A (110) slab of tetragonal CaPb in P4/mmm was studied in r2SCAN+rVV10, where its vacuum work function equals 3.0 eV.